Computed values

CaNiF6 (R-3), under uniaxial strain of +3% in the [1-100] direction by DFT-r2SCAN => energy difference ΔE with respect to the unstrained lattice 0.804 meV per atom, uniaxial normal stress (compression negative) 0.658 GPa
cubic perovskite rubidium magnesium chloride, (110) biaxial strain, ε = -1% by PBEsol+D3 => energy difference ΔE with respect to the unstrained lattice 1.508 meV per atom, mean biaxial stress (tension positive) -0.814 GPa